First-principles data

## orthorhombic Sr9Cd4Bi9 (Pbam), ε_biax = +2% in the (010) plane
r²SCAN results
maximum first-shell Cd–neighbour separation r_max: 3.838 Å
out-of-plane strain ε⊥ for the (010) orientation: -1.561 %

## monoclinic Cd3Sn2Se2Te3 (C2/m), ε_biax = -0.75% in the (001) plane
r²SCAN results
maximum first-shell Cd–neighbour separation r_max: 3.092 Å
out-of-plane strain ε⊥ for the (001) orientation: 0.756 %

## monoclinic Cd2As3I (C2/c), ε_biax = +2% in the (010) plane
r²SCAN results
maximum first-shell Cd–neighbour separation r_max: 3.021 Å
out-of-plane strain ε⊥ for the (010) orientation: -1.602 %

## orthorhombic CdP2, ε_biax = +2% in the (100) plane
HSE results
maximum first-shell Cd–neighbour separation r_max: 2.651 Å
out-of-plane strain ε⊥ for the (100) orientation: -1.607 %